First-principles data

At the PBEsol on HSE06 geometries level, P on O's site in beta-Ga2O3 [C2/m] (charge 0, spin 1/2, on the O site with 3 Ga at a mean 1.91 Å, about Cs symmetry, nucleus: Ga with 4 O at 1.84 to 1.87 Å, 3.06 Å from the atom with the most spin, mean of 2 alike) (remark: this charge is never the stable one) shows a ⁶⁹Ga nuclear quadrupole coupling eQV_zz/h of 18.1 MHz and a net unpaired spin inside the atomic Voronoi polyhedron of 0.011 electrons.

At the PBEsol on HSE06 geometries level, Li on Ga's site in wurtzite GaN [P63mc] (charge +1, spin 3/2, about Cs symmetry, nucleus: Ga with 4 N at 1.93 to 1.96 Å, 1.96 Å from the atom with the most spin, mean of 2 alike) (remark: a lower, rearranged state exists; the ground state is unsure) shows a ⁶⁹Ga nuclear quadrupole coupling eQV_zz/h of 8.38 MHz and a net unpaired spin inside the atomic Voronoi polyhedron of 0.001 electrons.